Simulation summary

MgCa2PAs(110) surface [#36] (12.2 Å film) was studied in DFT-PBEsol, where its surface energy per unit area equals 1.1 J/m².

Within DFT-PBEsol, the (11-20) surface of ScAuIn [P-6m2] (9.3 Å film) is found to have a surface energy per unit area of 1.3 J/m².

The (110) surface of Ba2SrCa [F-43m] (6.6 Å film) was studied in DFT (r2SCAN), where its surface energy per unit area equals 0.4 J/m².

The (110) surface of ScTe (scandium monotelluride) [#129] (11.3 Å film) was studied in r2SCAN+SOC (remark: doubtful: it includes the strain energy of another functional's geometry), where its surface energy per unit area equals 0.4 J/m².

Within DFT (r2SCAN), TlCs2Cl5(100) surface [#107] (19.3 Å film) is found to have a surface energy per unit area of 0.1 J/m².

MoHfSi(10-10) surface [#189] (18.2 Å film) was studied in PET-OMAD-S (machine-learned potential), where its surface energy per unit area equals 2.6 J/m².

Within r2SCAN+SOC, the (11-20) surface of Na2CdSTe [P3m1] (4.6 Å film) (remark: doubtful: it includes the strain energy of another functional's geometry) is found to have a surface energy per unit area of 0.3 J/m².

The (0001) surface of Co [R-3m] (14.7 Å film) was studied in DFT-PBEsol, where its surface energy per unit area equals 2.6 J/m². When Co (Fm-3m) is measured, the mean surface energy is 1.95 J/m² (solid at melting point).